{"formula": "triclinic AgSTe", "sg": "P1", "xc": "DFT (PBEsol)", "remark": "doubtful: the cell and its end members may not have kept one structure", "energy of mixing from AgS2 and AgTe2 in the Cc structure [meV/atom]": 53.91}